formula	space group	system	theory	vacuum work function [eV]
Y2Au2Pb	P42/mnm	(100) surface, 7.9 Å film	PBEsol	3.59